Calculated properties

- orthorhombic Cu2FeO4 (Imma): r2SCAN+U+rVV10 theoretical direct band gap 0.65 eV